MACE-MPA-0+D3(BJ) (machine-learned potential) predicts that an isolated sheet of rhombohedral WSSe in #160 (4 layers) has a cleaving energy of 0.54 J/m2. PBE predicts that a sheet of PtS2 in P-3m1 (1 layer) (remark: doubtful: it includes the strain energy of another functional's geometry) has a cleaving energy of -0.19 J/m2.